Simulation summary

| Crystal | System | Functional | Remark | Result |
|---|---|---|---|---|
| c-boron nitride | magnesium-carbon pair (Mg_B–C_N), charge +1, spin 1/2, about C1 symmetry, nucleus: C with 3 B at 1.52 to 1.61 Å, 1 N at 1.56 Å and 1 Mg at 1.92 Å, part of the defect, 3.23 Å from the atom with the most spin | HSE | probably depends on the cell's size | ¹³C Fermi contact term a -0.45 MHz; axial component b of the carbon-13 hyperfine tensor (A∥ = a + 2b) 2.52 MHz; net unpaired spin inside the atomic Voronoi polyhedron 0.017 electrons; p-orbital spin population in the atom's PAW sphere 0.013 electrons |
| a-GaZnO (Ga:Zn = 2:1) | H atom (neighbours Ga at 1.67 Å (which has 4 O), Zn at 1.86 Å (4 O); nearest O at 2.43 and 2.50 Å) at an O vacancy holding one H (charge 0; as H on metal; the missing O was bonded to 2 Ga and 2 Zn; nearest metals Ga at 1.8 Å, Ga at 2.0 Å, Zn at 2.1 Å, Zn at 2.7 Å and Zn at 2.8 Å) | r²SCAN | not checked against measurements; a learned potential made the glass; this form is never the stable one in HSE06 | Fermi contact term of the ¹H hyperfine interaction 165 MHz; ¹H hyperfine interaction along the principal axis of weakest coupling 161 MHz; A_mid(¹H) (hyperfine principal value of intermediate magnitude) 164 MHz; ¹H hyperfine interaction along the principal axis of strongest coupling 171 MHz |